Simulation summary

Within harmonic transition-state theory on rev-vdW-DF2, the reaction Co(Me-amd)2* → Co(Me-amd)* + Me-amd* on Co(0001) (Me-amd: N,N'-dimethylacetamidinate) (remark: this method missed its lab check on barriers) is found to have a log10 of the rate constant of the forward reaction in s⁻¹ at 200 °C of 4.1, a log10 of the rate constant of the forward reaction in s⁻¹ at 300 °C of 5.9, a log10 of the rate constant of the forward reaction in s⁻¹ at 400 °C of 7.2, a log10(k_rev/s⁻¹) at 300 °C, per site at unit coverages of 5.1 and a log10 of the reactive sticking coefficient at 300 °C of 0.0.
One impact of a neutral 25 eV Cl atom on clean Cu(111) (normal incidence, aimed 0.1 Å from the topmost Cu atom, impact parameters 0.10 Å to top-layer Cu and 1.36 Å to Cu lying 2.1 Å below the top, slab temperature 0 K) was studied in r2SCAN molecular dynamics (remark: not checked against measurements; one trajectory, not a mean), where its energy along the normal that the reflected Cl lacks to escape equals 0.55 eV and its lateral kinetic energy of the reflected Cl (as it comes clear) equals 0.82 eV.
the gas-phase protolysis RhCl3 + (CH3)2NNH2 → Rh(CH3N(CH3)NH)Cl2 + HCl was studied in PW6B95-D3(BJ)//ωB97X-D3(BJ) (remark: the same calculation in ωB97M-V missed its lab check on activation energies; the saddle lies below the separated products; a ground state's spin is unsure), where its ΔH‡ (298 K, singlet path, vs. separated reactants) equals -139.3 kJ mol⁻¹.
Within r2SCAN with HSE06 band edges, interstitial Co in CaF2 (Fm-3m) (in the growth that favours it most, with chemical potentials relative to the elements of 0 eV for Co) (remark: a lower state may be missing; not checked against measurements) is found to have a formation energy in the +1 charge state with the Fermi level at the valence band maximum of -1.61 eV, a formation energy in the 0 charge state with the Fermi level at the valence band maximum of 6.30 eV, a formation energy in the -1 charge state with the Fermi level at the valence band maximum of 14.48 eV and a formation energy in the -2 charge state with the Fermi level at the valence band maximum of 23.05 eV.